Q: What does r²SCAN-D4//ωB97X-D3(BJ) give for the gas-phase dissociative ionization e⁻ + GeH3(NEt2) → GeH3⁺ + NEt2 + 2 e⁻ (remark: not checked against measurements)?
A: The thermochemical onset at 0 K is 10.81 eV.

Task: estimate the r²SCAN-D4//ωB97X-D3(BJ) result for the gas-phase dissociative electron attachment e⁻ + ZnF(OH) → Zn(OH) + F⁻ (remark: not checked against measurements).
Answer: thermochemical onset at 0 K 1.92 eV